r2SCAN+rVV10 gives a cubic TiW(110) [bcc (110)]/orthorhombic ZnAs(010) stack a closest atomic contact across the interface of 2.51 Å and an interface dipole potential of 0.120 eV.

r2SCAN+rVV10 predicts that a hexagonal Mg(0001)/cubic perovskite RbCaF₃(100) stack, fit 2 has a closest atomic contact across the interface of 2.03 Å and an interface dipole potential of 2.19 eV.

r2SCAN+rVV10 predicts that an α-Al(111)/orthorhombic Sn₂S₃(001) stack has a closest atomic contact across the interface of 2.29 Å and an interface dipole potential of -1.18 eV.

r2SCAN+rVV10 gives a cubic LaRh₂(100)/hexagonal MgTe(112̄0) stack a closest atomic contact across the interface of 2.57 Å and an interface dipole potential of -0.724 eV.

r2SCAN+rVV10 gives a tetragonal MnGa(110)/cubic CaO(100) stack a closest atomic contact across the interface of 2.92 Å and an interface dipole potential of 1.50 eV.

r2SCAN+rVV10 gives an α-Th(110)/4H SiC(112̄0) stack, fit 3 a closest atomic contact across the interface of 2.32 Å and an interface dipole potential of -1.80 eV.

r2SCAN+rVV10 gives a hexagonal Zr(0001)/palmierite-type Ba₃V₂O₈(0001) stack a closest atomic contact across the interface of 2.21 Å and an interface dipole potential of 3.74 eV.

r2SCAN+rVV10 gives an orthorhombic V₂C(010)/orthorhombic GeSe(100) stack a closest atomic contact across the interface of 1.98 Å and an interface dipole potential of -0.448 eV.